DFT results

Formula	Case	Theory	Remark	Result
hydroxyl-terminated hexagonal La2O3(0001) with a surface OH density of 10.0 nm⁻²	O atom (in C3H8AlO2; bonded to C and Al; accepting 2 H bonds from O) of the adsorbed product of the step O-AlMe(OiPr)* + H2O → O-Al(OH)(OiPr)* + CH4 (earlier: AlMe2(OiPr) monomer binds at O-H and loses Me as CH4), surface concentration Γ = 0.83 nm⁻²	PBEsol ΔSCF on r²SCAN+rVV10 geometries	its lab check passed, but had no case like this; one of several forms of this termination; the surface is metastable, as it has a lower form; the substrate's O line converged slowly; the product may have lower forms; a little less sure, as it converged slowly	O 1s core-level shift with respect to the substrate line 2.91 eV
amorphous InGaZnO_x (In/Ga/Zn molar ratio 1/4/1)	O atom (bonded to 1 In and 2 Ga; 3.38 Å from the defect) at an O vacancy (charge 0; the missing O was bonded to 3 In and 1 Ga; nearest metals Ga at 1.6 Å, In at 1.8 Å, In at 2.6 Å, In at 2.7 Å and Ga at 3.2 Å)	r2SCAN meta-GGA	such values missed their lab check; a learned potential made the glass	¹⁷O quadrupolar coupling constant C_Q 6.43 MHz; asymmetry parameter of the nuclear quadrupole interaction 0.50